DFT-PBE gives W3MoSi8 (P2/m, monoclinic) a density of electronic states g(E) within roughly 0.4 eV on either side of the Fermi level of 0.125 states/eV per atom.
LAK predicts that Ti2TaVC4 (C2/m) has a density of electronic states g(E) within roughly 0.2 eV on either side of the Fermi level of 0.347 states/eV per atom.
PET-OMat-S+D3(BJ) (machine-learned potential) gives anatase HfO2 (I4_1/amd, tetragonal) (+2.4% shear strain between [110] and [001]) an E(ε) − E(0) of 0.655 meV atom⁻¹ and a σ_shear of 0.581 GPa.
RPBE predicts that CSi2O6 (C222, orthorhombic) (remark: doubtful) has a directionally averaged hole effective mass (harmonic mean) of 2.250 mₑ.
DFT-r2SCAN gives RbSnBr3 (Pm-3m, cubic) (+1% biaxial strain in the (111) plane) a min. optical phonon freq. at Γ (imag. as negative) of -41.45 cm⁻¹.
DFT-PBE gives KSrHfBiO6 (F-43m, cubic) (+1.5% biaxial strain in the (111) plane, other dimensions held) a mean nearest-neighbor separation of 2.260 Å, a shortest Sr–neighbor distance in the first coordination shell of 2.919 Å and a longest Sr–neighbour distance in the first coordination sphere of 3.015 Å.
SevenNet-0 (machine-learned potential) predicts that La2BiAlO6 (C2/m, monoclinic) has a volume per atom of 14.1 Å3/atom.
DFT-PBE gives CsCl-type TiFe a density of electronic states g(E) within roughly 0.2 eV on either side of the Fermi level of 0.273 states/eV per atom.
When unstrained TaO2F (Pm-3m) is measured, the optical gap is 4.1 eV (powder, diffuse reflectance). DFT-PBEsol gives TaO2F (P4_2/mmc, tetragonal) (-2.4% biaxial strain in the (100) plane) a theoretical band gap of 2.10 eV.
HSE06@PBE predicts that a two-dimensional crystal of InGaS2 has a theoretical band gap of 2.96 eV.
PET-OMat-S (machine-learned potential) predicts that Li2O (Pn-3m, cubic) (remark: doubtful: the cell is unstable against strain in DFT) has an elastic modulus C11 of 54.31 GPa, an elastic modulus C12 of 56.27 GPa and an elastic modulus C44 of 28.17 GPa.
DFT-PBEsol predicts that In2SbAl2As5 (R3m) has a D_calc of 4.807 g/cm³, a mean nearest-neighbor separation of 2.562 Å, a lattice parameter a of 4.140 Å, a length of lattice vector c of 54.45 Å and an average nearest-neighbor distance at the 4-coordinate Sb site of 2.818 Å.